Calculated properties

crystal	system	method	remark	result
the reaction Mo(N(CH3)2)* → Mo(CH3NCH2)* + H* on Si-terminated Mo5Si3(110)	-	r2SCAN+rVV10//rev-vdW-DF2	the same calculation in rev-vdW-DF2 missed its lab check; the barrier may be too low, as DFT didn't follow the whole path	E<sub>a</sub> from the adsorbed reactant 0.89 eV
elementary step AlHF<sub>2</sub>* + * → AlHF* + F* on Ru(0001)	-	RPBE//rev-vdW-DF2	-	E<sub>a</sub> from the adsorbed reactant 1.04 eV; apparent activation energy relative to the gas-phase reactant -0.74 eV
bond scission in Ta(HI)NI<sub>3</sub>* to give TaNI<sub>3</sub>* and HI* on the N-terminated ε-TaN(10-11) slab	-	optB88-vdW//rev-vdW-DF2	the same calculation in rev-vdW-DF2 missed its lab check; the path may rise further; only an estimate, as no saddle converged	E<sub>a</sub> from the adsorbed reactant 0.00 eV
elementary step CH<sub>2</sub>CH<sub>2</sub>I* + * → CH<sub>2</sub>CHI* + H* on Ni(111)	-	rev-vdW-DF2	this method missed its lab check; the path may rise further; only an estimate, as no saddle converged; a reactant or product has no intact minimum; further bonds break past the saddle	E<sub>a</sub> from the adsorbed reactant 0.04 eV
reaction AlH3(N(CH3)3)* → AlH3* + N(CH3)3* on Ir(111) precovered with 11.6 F per nm²	slab cell with a surface area of 1.03 nm²	RPBE//rev-vdW-DF2	it may split as it lands; only an estimate, as no saddle converged	E<sub>a</sub> from the adsorbed reactant 2.24 eV
elementary step Cu(C<sub>2</sub>H<sub>5</sub>)* + * → Cu(C<sub>2</sub>H<sub>4</sub>)* + H* on Cu(111)	-	optB88-vdW//rev-vdW-DF2	the same calculation in rev-vdW-DF2 missed its lab check; the barrier may be too low, as DFT didn't follow the whole path	E<sub>a</sub> from the adsorbed reactant 0.89 eV
reaction Al(C2H5)(EtCp)* → Al(C2H5)* + (EtCp)* on Al/Ir-terminated IrAl(110)	-	RPBE//rev-vdW-DF2	-	E<sub>a</sub> from the adsorbed reactant 0.33 eV
the reaction Al(iPr-amd)I2* → Al(iPr-amd)I* + I* on Al/Co-terminated CoAl(110)	iPr-amd: N,N'-diisopropylacetamidinate	RPBE//rev-vdW-DF2	an adsorbate has partly split; the program warned about an electronic state	E<sub>a</sub> from the adsorbed reactant 0.15 eV
reaction cyclo[CH(Si)CHCHCHCH]* → (Cp)* + Si* on Si-terminated CoSi2(111)	-	r2SCAN+rVV10//rev-vdW-DF2	the same calculation in rev-vdW-DF2 missed its lab check	E<sub>a</sub> from the adsorbed reactant 0.83 eV
reaction Rh(C2H4)2(Cp)* → Rh(cyclo[CCHCHCHCH])(C2H4)2* + H* on Rh(111) precovered with 1.3 (Cp) per nm²	slab cell with a surface area of 1.57 nm²	r2SCAN+rVV10//rev-vdW-DF2	the same calculation in rev-vdW-DF2 missed its lab check on clean surfaces' barriers; the slab's lower magnetic state isn't used	E<sub>a</sub> from the adsorbed reactant 0.51 eV; E<sub>TS</sub>(covered) − E<sub>TS</sub>(clean), both relative to the gas phase 0.24 eV
fragmentation of surface-bound Al(CH<sub>3</sub>CH(CH<sub>2</sub>)CH<sub>3</sub>)Br<sub>2</sub> into AlBr<sub>2</sub> and CH<sub>3</sub>CH(CH<sub>2</sub>)CH<sub>3</sub> adsorbates on the aluminum-terminated (110) facet of Al<sub>3</sub>Ti	-	rev-vdW-DF2	this method missed its lab check	E<sub>a</sub> from the adsorbed reactant 0.43 eV; apparent activation energy relative to the gas-phase reactant -1.58 eV
reaction CNH* → CN* + H* on Al/Ni-terminated NiAl(110) precovered with 6.4 CN per nm²	slab cell with a surface area of 0.94 nm²	optB88-vdW//rev-vdW-DF2	the same calculation in rev-vdW-DF2 missed its lab check on clean surfaces' barriers; the layer rearranges into a higher form than its reference, and a lower one may exist	E<sub>a</sub> from the adsorbed reactant 1.55 eV; reverse barrier referenced to the products adsorbed separately 1.32 eV; E<sub>TS</sub>(covered) − E<sub>TS</sub>(clean), both relative to the gas phase 1.24 eV
elementary step CHCHCHCHCC* + * → CCHCHCHCC* + H* on Mo(111)	-	RPBE//rev-vdW-DF2	-	E<sub>a</sub> from the adsorbed reactant 0.30 eV
the reaction H2* → 2 H* on Si-terminated C49-TiSi2(021) (axes a < c < b)	-	RPBE//rev-vdW-DF2	DFT didn't follow the whole path	E<sub>a</sub> from the adsorbed reactant 0.27 eV; apparent activation energy relative to the gas-phase reactant 0.27 eV
surface decomposition of SiBr<sub>3</sub>N(CH<sub>3</sub>)<sub>2</sub>* to SiBr<sub>2</sub>N(CH<sub>3</sub>)<sub>2</sub>* + Br* on the Si termination of tetragonal-phase MoSi<sub>2</sub>(112)	-	rev-vdW-DF2	this method missed its lab check	E<sub>a</sub> from the adsorbed reactant 0.58 eV; apparent activation energy relative to the gas-phase reactant -0.44 eV
cleavage of hydrogen from surface-bound Si<sub>3</sub>H<sub>8</sub>, with SiH<sub>3</sub>SiH<sub>2</sub>SiH<sub>2</sub> and H both staying adsorbed, on NbSi<sub>2</sub>(10-12) terminated by silicon	-	r2SCAN+rVV10//rev-vdW-DF2	the same calculation in rev-vdW-DF2 missed its lab check; it probably has a faster way to split	E<sub>a</sub> from the adsorbed reactant 0.04 eV; apparent activation energy relative to the gas-phase reactant -1.55 eV
bond scission in cyclo[C(CH<sub>2</sub>CH<sub>3</sub>)(SiCl<sub>3</sub>)CHCHCHCH]* giving (EtCp)* and SiCl<sub>3</sub>* on the Ni-terminated (100) facet of δ-Ni<sub>2</sub>Si (cell edges b < a < c)	-	r2SCAN+rVV10//rev-vdW-DF2	the same calculation in rev-vdW-DF2 missed its lab check; only an estimate, as no saddle converged	E<sub>a</sub> from the adsorbed reactant 1.74 eV; apparent activation energy relative to the gas-phase reactant -0.56 eV
surface reaction CH<sub>3</sub>CH_ads → CH<sub>3</sub>_ads + CH_ads over W(110)	-	optB88-vdW//rev-vdW-DF2	the same calculation in rev-vdW-DF2 missed its lab check	E<sub>a</sub> from the adsorbed reactant 0.87 eV
elementary step CH<sub>3</sub>CH(CH<sub>3</sub>)OH* + * → CH<sub>3</sub>CH(CH<sub>2</sub>)OH* + H* on Co(0001)	-	rev-vdW-DF2	this method missed its lab check	E<sub>a</sub> from the adsorbed reactant 0.86 eV; apparent activation energy relative to the gas-phase reactant 0.15 eV
the reaction C2* → 2 C* on Si-terminated Mo3Si(110)	-	rev-vdW-DF2	this method missed its lab check	E<sub>a</sub> from the adsorbed reactant 1.71 eV
the reaction Ta(N(CH3)2)* → Ta(CH3NCH2)* + H* on Al-terminated Al3Ta(110)	-	optB88-vdW//rev-vdW-DF2	the same calculation in rev-vdW-DF2 missed its lab check; the barrier may be too low, as DFT didn't follow the whole path	E<sub>a</sub> from the adsorbed reactant 0.48 eV
reaction Ni(CO)4* → Ni(CO)3* + CO* on Ni/Si-terminated NiSi(111) precovered with 2.6 H per nm²	slab cell with a surface area of 1.16 nm²	optB88-vdW//rev-vdW-DF2	the same calculation in rev-vdW-DF2 missed its lab check on clean surfaces' barriers; an adsorbed state may be short-lived; only an estimate, as no saddle converged	E<sub>a</sub> from the adsorbed reactant 0.03 eV
dissociation of adsorbed MoO(NH)Cl<sub>3</sub> into adsorbed MoO(NH)Cl<sub>2</sub> and Cl on Mo/N-terminated β-Mo<sub>2</sub>N(001)	-	r2SCAN+rVV10//rev-vdW-DF2	the same calculation in rev-vdW-DF2 missed its lab check	E<sub>a</sub> from the adsorbed reactant 0.06 eV
AlH<sub>3</sub>* → AlH<sub>2</sub>* + H* on Al/Sc-terminated Al<sub>3</sub>Sc(111)	-	optB88-vdW//rev-vdW-DF2	the same calculation in rev-vdW-DF2 missed its lab check	E<sub>a</sub> from the adsorbed reactant 0.01 eV; apparent activation energy relative to the gas-phase reactant -1.85 eV
reaction SiF<sub>2</sub>(a) → SiF(a) + F(a) on IrSi(011), Si termination, b < a < c axis convention	-	r2SCAN+rVV10//rev-vdW-DF2	the same calculation in rev-vdW-DF2 missed its lab check	E<sub>a</sub> from the adsorbed reactant 0.56 eV; apparent activation energy relative to the gas-phase reactant -2.88 eV
reaction Ti(N(CH3)2)CpN* → TiCpN* + N(CH3)2* on N/Ti-terminated TiN(100)	-	r2SCAN+rVV10//rev-vdW-DF2	the same calculation in rev-vdW-DF2 missed its lab check	E<sub>a</sub> from the adsorbed reactant 1.82 eV
surface decomposition of SiH<sub>3</sub>I* to SiH<sub>2</sub>I* + H* on the Si termination of tetragonal-phase WSi<sub>2</sub>(112)	-	optB88-vdW//rev-vdW-DF2	the same calculation in rev-vdW-DF2 missed its lab check; DFT didn't follow the whole path	E<sub>a</sub> from the adsorbed reactant 0.33 eV; apparent activation energy relative to the gas-phase reactant -0.22 eV
the reaction Al(CH3CH(CH2)CH3)(iPr-amd)* → Al(CH3CH(CH2)CH3)* + iPr-amd* on Al-terminated θ-CuAl2(001)	iPr-amd: N,N'-diisopropylacetamidinate	r2SCAN+rVV10//rev-vdW-DF2	the same calculation in rev-vdW-DF2 missed its lab check; the saddle has no imaginary mode on a rigid slab; DFT didn't follow the whole path	E<sub>a</sub> from the adsorbed reactant 1.04 eV
cyclo[C(CH<sub>2</sub>CH<sub>3</sub>)(SiH<sub>3</sub>)CHCHCHCH]* → EtCp* + SiH<sub>3</sub>* on Si-terminated NiSi<sub>2</sub>(111)	-	RPBE//rev-vdW-DF2	the reactant is unbound in this method, so this means little	E<sub>a</sub> from the adsorbed reactant 0.70 eV
formation of 2 carbon adatoms from surface-bound C2 on the Si-terminated (10-12) facet of TaSi<sub>2</sub>	-	r2SCAN+rVV10//rev-vdW-DF2	the same calculation in rev-vdW-DF2 missed its lab check; the saddle has no imaginary mode on a rigid slab	E<sub>a</sub> from the adsorbed reactant 1.25 eV